niobium tungsten silicide Nb2WSi6 [C222], neutral W-site vacancy (V_W), calculated in a cell of 36 atoms by HSE06 => mean density of states in a window of roughly ±0.4 eV centred on E_F 0.253 states/eV per atom
niobium chromium phosphide NbCrP [P-62m] by PBEsol (remark: without LO-TO splitting) => highest-frequency Γ mode without LO–TO splitting 446 cm^-1
BaN3Cl [P21/m] by PBEsol (remark: doubtful) => harmonic average of the effective mass of holes over crystal directions 7.163 m_e
yttrium scandium antimonide YScSb2, (001) surface slab, around 8 Å thick, {110} surface in the parent cubic setting, substitutional As on the outermost Sb sites by r2SCAN => E_vac − E_VBM 3.81 eV
Ru2CuAl3 intermetallic [P4/mmm], (110) surface plane, film 8.6 angstroms in thickness by r2SCAN+SOC => mean density of states in a window of roughly ±0.2 eV centred on E_F 0.450 states/eV per atom
HfZr2TaN4 [P-6m2], neutral Hf-on-Ta antisite, 32-atom cell, from the pure elements by PET-MAD-S 1.6 (machine-learned potential) => defect formation enthalpy ΔH_f -1.25 eV
hafnium titanium nitride Hf2Ti2N [Cmmm] by r2SCAN+rVV10+SOC => computed band gap 0.00 eV
H4NI [P4/nmm], sheet, 1 layer by HSE06+D3 (remark: doubtful: two programs disagree under rVV10) => separation of the outermost nuclei along the surface normal 3.362 Å, lattice constant a 6.286 Å
Cd3 K3 Na3 Pb2 S12 Sn1 [C2] by PBEsol (remark: doubtful: it relaxed to a cell whose proportions differ from the given one's by over 8%) => CBM effective mass 0.36 m_e
iridium palladium germanide IrPdGe2 [Pmn21], (100) surface plane, film 10.9 angstroms in thickness by LDA => work function 4.91 eV
indium titanium fluoride InTiF5 [Imm2], (010) surface plane, film 8.9 angstroms in thickness by r2SCAN => E_vac − E_CBM 5.23 eV
WAs2 [C2/m], Nb substituting for W, 1 in 12 by PET-OMAD-S (machine-learned potential) => energy of substitution -1.48 eV
Ir2Rh3NiPt intermetallic [P-1] by HISS => mean density of states in a window of roughly ±0.4 eV centred on E_F 0.732 states/eV per atom, energy relative to the composition-weighted average of Ir2Rh3Pt2 and Ir2Rh3Ni2 in their C2/m forms -7.005 meV atom⁻¹
calcium yttrium copper telluride CaYCuTe3 [P21/m], (010) surface plane, film 6.3 angstroms in thickness by HSE06 => computed band gap 0.96 eV
WCr2 intermetallic [P63/mmc], (10-10) surface plane, film 8.2 angstroms in thickness by HSE06 => work function 4.57 eV
Heusler Co2FeGe by PBEsol => lattice constant a 5.647 Å, crystal density 9.086 g/cm³, average distance from each atom to its closest neighbor 2.445 Å, Ge–neighbour distance averaged over the 8 closest atoms 2.445 Å; vs expt.: a = 5.743 Å
O2 Pb1 S2 Sr1 Zn2 [P3m1], freestanding sheet, 1L by rev-vdW-DF2 => CBM effective mass 0.73 m_e
Mg3YCu3 intermetallic [P63/m] by SOGGA (remark: doubtful: it includes the strain energy of another functional's geometry) => formation energy from the elements -0.08 eV atom⁻¹
C2 N4 Si1 [Pn-3m], Ge atom occupying a N lattice site (Ge_N), on 1 of 16 sublattice sites by r2SCAN+rVV10 => computed width of the largest electronic gap close to E_F 1.369 eV, computed highest occupied to lowest unoccupied eigenvalue gap 0.000 eV
Mg3Au2In intermetallic [Pmc21], (110) surface plane, film 7.9 angstroms in thickness by HSE06 => work function 3.91 eV
Ca4PdAu2Ag [R-3m] by r2SCAN => mean density of states in a window of roughly ±0.2 eV centred on E_F 0.620 states/eV per atom
YbB6 [Pm-3m], (110) surface, 14.5 Å film by r2SCAN => γ_surf 3.29 J/m2
Ga2 Se1 Te1 [P-6m2], neutral Se-site vacancy (V_Se), calculated in a cell of 32 atoms by rev-vdW-DF2 (remark: doubtful: the cell, or its vacuum, may be too small for this result) => computed highest occupied to lowest unoccupied eigenvalue gap 0.093 eV
Zr6PdIn [I4/mmm], (100) surface, 6.6 Å film by r2SCAN => work function 3.82 eV